Co4Be2AlB (I4/mmm)
functional: r2SCAN
ΔE_f: -0.17 eV/atom

Na2Al2O(BO3)2 (No. 149)
functional: r2SCAN+rVV10
ΔE_f: -2.80 eV/atom

InGaS3 (No. 160)
functional: r2SCAN
ΔE_f: -0.77 eV/atom

HBO2 (Cc)
functional: r2SCAN
ΔE_f: -1.94 eV/atom
experimental value: HBO2 (phase not stated): formation enthalpy -794.25 kJ/mol (298.15 K)

Zn3Sn3As2P4 (No. 8)
functional: r2SCAN
ΔE_f: -0.21 eV/atom

CoIn2VO6 (No. 7)
functional: r2SCAN+U
ΔE_f: -1.90 eV/atom

LaScSb (No. 139)
functional: r2SCAN
ΔE_f: -1.04 eV/atom

PdCu6Zn (No. 123)
functional: r2SCAN
ΔE_f: -0.12 eV/atom

RhN (Fm-3m)
functional: r2SCAN
ΔE_f: 0.79 eV/atom

Cs3Mo3Se4 (No. 176)
functional: r2SCAN
ΔE_f: -0.95 eV/atom

KB2H7 (No. 44)
functional: r2SCAN
ΔE_f: -0.27 eV/atom

LuRuSi (Pnma)
functional: PBE
ΔE_f: -0.83 eV/atom

NiTe2 (Pa-3)
functional: r2SCAN+rVV10
ΔE_f: -0.18 eV/atom
experimental value: NiTe2 (P-3m1): formation enthalpy -21 kcal/mol (298 K)

lanthanum sulfide iodide (No. 62)
functional: PBE
ΔE_f: -1.88 eV/atom

Cs2ZnCl2F2 (No. 139)
functional: r2SCAN+rVV10
ΔE_f: -2.38 eV/atom

Na3MnSnP3 (No. 115)
functional: r2SCAN
ΔE_f: -0.46 eV/atom